Task: estimate the PBEsol on HSE06 geometries result for an aluminum–lanthanum defect pair (AlSi–LaHf) in zircon-type hafnium(IV) silicate (charge -1, spin 1/2, about C1 symmetry, nucleus: O with 1 Al at 1.75 Å and 2 Hf at 2.05 to 2.80 Å, with the most spin).
Answer: isotropic ¹⁷O HFCC -22.2 MHz, anisotropic part b of the ¹⁷O hyperfine interaction (A∥ = a_iso + 2b) -83.1 MHz, e²qQ/h for ¹⁷O -9.46 MHz and Voronoi spin population of the atom 0.538 electrons

Q: What does HSE06 give for missing O atom near the interface of a HfSiO4 film on Si(001) (0.8 Å into the amorphous HfSiO4 from interface 1, the upper (001) face of Si against HfSiO4, at a site bonded to 2 Si) (remark: one site in one model; one charge is only metastable; a nearby site is lower; a lower state of another sort isn't counted; a lower structure may be missing; this method missed its lab check)?
A: The +2/0 CTL referenced to the VBM of amorphous HfSiO4 is 2.47 eV and the (+2/0) charge transition level below the CBM of amorphous HfSiO4 is 3.43 eV.

Q: What does RPBE on r2SCAN geometries give for Nb on Ta's site in amorphous Ni50Ta50 (mean over sites) (remark: not checked against measurements; a learned potential made the glass; only 2 sites gave a value)?
A: The substitutional energy with respect to bulk niobium and bulk tantalum is 0.02 eV.

Task: estimate the HSE06-D3(BJ)//r2SCAN+rVV10 result for the reaction ZrCp(NMe2)3 → Zr(C5H5)(NMe2)2* + NMe2* (dissociative adsorption) on bare monoclinic HfO2(-111) (1.31 nm² cell) (remark: r2SCAN+rVV10 missed its lab check on barriers; a more strongly bound state lies off this path).
Answer: barrier height referenced to the adsorbed state 0.81 eV and energetic span of the reaction path (largest rise from any state to a later one) 0.81 eV

Q: What does r2SCAN+rVV10 give for an N atom (bonded to 2 C and Si, and to Cu of the surface) of intact adsorbed SiH3(NMe2) on adsorbate-free Cu(111) (coverage 1.14 per nm²)?
A: The N–C bond length is 1.47 Å, the N–Si bond length is 1.79 Å, the interatomic distance of the N-Cu bond (adsorbate to substrate) is 2.18 Å and the vertical distance above the highest heavy atom of the adsorbate-free surface is 2.3 Å.

Task: estimate the rev-vdW-DF2 result for dissociation of adsorbed H2O2 into 2 adsorbed OH on Ir(111) at a Cl precoverage of 7.8 nm⁻² (1.03 nm² cell) (remark: this method missed its lab check on clean surfaces' barriers; the layer rearranges into a higher form than its reference, and a lower one may exist; the saddle has no imaginary mode on a rigid slab; the search may have missed a lower arrangement of the layer; the saddle is mainly another motion than the bond's breaking).
Answer: forward activation barrier from the adsorbed reactant 0.19 eV and transition-state energy relative to the separately adsorbed products 2.05 eV

Task: estimate the r2SCAN+rVV10 result for the band of the bend of CH bonded to two C and Hf (mixed with the C-C stretch of CH bonded to two C and Hf; antisymmetric deformation of CH3 bonded to N; the highest in wavenumber of 6 such; 2 modes per cell) at the reacting site after the step HfCp(NMe2)3 → Hf(C5H5)(NMe2)2* + NMe2* on adsorbate-free Si(100) with tilted dimers in a p(2×2) arrangement (1.2 nm² cell) (remark: the product may have lower forms).
Answer: lower end of the band's harmonic frequency range 1453 cm⁻¹ and harmonic vibrational frequency of the band's highest mode 1469 cm⁻¹

Task: estimate the r2SCAN+rVV10 result for a short-circuited Pt(111)/Hf0.5Zr0.5O2(111)/Pt(111) capacitor with the film in the ferroelectric Pca2_1 phase (6 cation planes thick, ordered alloy, fcc Pt strained to fit the film, abrupt single-domain model, polarization counted from cubic fluorite, with Si in place of all the outermost cations at its top interface, polarized away from the top interface, at the interface that the polarization points toward) (remark: not checked against measurements; an electrode reconstructed; the film became distorted at an interface).
Answer: areal number density of film Hf to electrode Pt contacts 13.3 per nm², shortest distance from a film hafnium atom to an electrode platinum atom 2.93 Å and mean contact distance d(Hf_film–Pt_electrode) 3.33 Å